We ran DFT (r2SCAN) on EuAg<sub>5</sub>In (Pnma) and found that its interband imaginary permittivity ε″ at 3 eV is 5.5 and its interband imaginary permittivity ε″ at 5 eV is 4.0.
We ran DFT (r2SCAN) on Ta2Fe3Al (P63/mmc) and found that its interband imaginary permittivity ε″ at 3 eV is 17 and its interband imaginary permittivity ε″ at 5 eV is 8.9.
We ran DFT (r2SCAN) on LaRuZn<sub>11</sub> (C2/m) and found that its interband imaginary permittivity ε″ at 3 eV is 16 and its interband imaginary permittivity ε″ at 5 eV is 7.5.
When W<sub>2</sub>MnB<sub>2</sub> (Immm) is calculated with DFT (r2SCAN), the interband imaginary permittivity ε″ at 0.5 eV is 51, the interband imaginary permittivity ε″ at 0.75 eV is 43, the interband imaginary permittivity ε″ at 1 eV is 34, the interband imaginary permittivity ε″ at 1.25 eV is 29, the interband imaginary permittivity ε″ at 1.5 eV is 27 and the interband imaginary permittivity ε″ at 2 eV is 26.
When LaIrCu<sub>4</sub> (Cmmm) is calculated with DFT (r2SCAN), the interband imaginary permittivity ε″ at 3 eV is 12 and the interband imaginary permittivity ε″ at 5 eV is 6.1.
We ran DFT (r2SCAN) on ScRu<sub>2</sub>Bi (Fm-3m) and found that its interband imaginary permittivity ε″ at 3 eV is 19 and its interband imaginary permittivity ε″ at 5 eV is 10.
When La<sub>2</sub>AsTe (R-3m) is calculated with r2SCAN+rVV10, the interband imaginary permittivity ε″ at 0.5 eV is 6.5, the interband imaginary permittivity ε″ at 0.75 eV is 11, the interband imaginary permittivity ε″ at 1 eV is 3.3, the interband imaginary permittivity ε″ at 1.25 eV is 1.5, the interband imaginary permittivity ε″ at 1.5 eV is 0.92 and the interband imaginary permittivity ε″ at 2 eV is 1.7.
We ran DFT (r2SCAN) on YNi<sub>3</sub>Ga<sub>2</sub> (Cmmm) and found that its interband imaginary permittivity ε″ at 0.5 eV is 79, its interband imaginary permittivity ε″ at 0.75 eV is 33, its interband imaginary permittivity ε″ at 1 eV is 23, its interband imaginary permittivity ε″ at 1.25 eV is 22, its interband imaginary permittivity ε″ at 1.5 eV is 17 and its interband imaginary permittivity ε″ at 2 eV is 13.
We ran DFT (r2SCAN) on MgHf<sub>3</sub>Zr<sub>4</sub>N<sub>8</sub> (R-3m) and found that its interband imaginary permittivity ε″ at 0.5 eV is 43, its interband imaginary permittivity ε″ at 0.75 eV is 29, its interband imaginary permittivity ε″ at 1 eV is 19, its interband imaginary permittivity ε″ at 1.25 eV is 14, its interband imaginary permittivity ε″ at 1.5 eV is 6.6 and its interband imaginary permittivity ε″ at 2 eV is 2.1.
We ran r2SCAN+rVV10 on Ga<sub>5</sub>P<sub>3</sub>Te<sub>3</sub> (Pmm2) and found that its interband imaginary permittivity ε″ at 3 eV is 9.8 and its interband imaginary permittivity ε″ at 5 eV is 15.
When ScHf<sub>3</sub>Zn<sub>4</sub> (Pmmm) is calculated with DFT (r2SCAN), the interband imaginary permittivity ε″ at 0.5 eV is 12, the interband imaginary permittivity ε″ at 0.75 eV is 21, the interband imaginary permittivity ε″ at 1 eV is 28, the interband imaginary permittivity ε″ at 1.25 eV is 26, the interband imaginary permittivity ε″ at 1.5 eV is 28 and the interband imaginary permittivity ε″ at 2 eV is 25.
When ScMgTl<sub>2</sub> (P4/mmm) is calculated with DFT (r2SCAN), the interband imaginary permittivity ε″ at 3 eV is 12 and the interband imaginary permittivity ε″ at 5 eV is 6.3.
When Y<sub>2</sub>RuAu (Fm-3m) is calculated with DFT (r2SCAN), the interband imaginary permittivity ε″ at 0.5 eV is 47, the interband imaginary permittivity ε″ at 0.75 eV is 38, the interband imaginary permittivity ε″ at 1 eV is 36, the interband imaginary permittivity ε″ at 1.25 eV is 19, the interband imaginary permittivity ε″ at 1.5 eV is 15 and the interband imaginary permittivity ε″ at 2 eV is 12.
When CaLaAg<sub>4</sub>Si<sub>4</sub> (P4/mmm) is calculated with DFT (r2SCAN), the interband imaginary permittivity ε″ at 3 eV is 12 and the interband imaginary permittivity ε″ at 5 eV is 8.4.
When ZrNi<sub>4</sub>Ga<sub>3</sub> (R-3m) is calculated with DFT (r2SCAN), the interband imaginary permittivity ε″ at 0.5 eV is 114, the interband imaginary permittivity ε″ at 0.75 eV is 47, the interband imaginary permittivity ε″ at 1 eV is 32, the interband imaginary permittivity ε″ at 1.25 eV is 18, the interband imaginary permittivity ε″ at 1.5 eV is 13 and the interband imaginary permittivity ε″ at 2 eV is 15.
We ran DFT (r2SCAN) on ZrCo<sub>4</sub>Au (F-43m) and found that its interband imaginary permittivity ε″ at 0.5 eV is 75, its interband imaginary permittivity ε″ at 0.75 eV is 63, its interband imaginary permittivity ε″ at 1 eV is 54, its interband imaginary permittivity ε″ at 1.25 eV is 35, its interband imaginary permittivity ε″ at 1.5 eV is 31 and its interband imaginary permittivity ε″ at 2 eV is 22.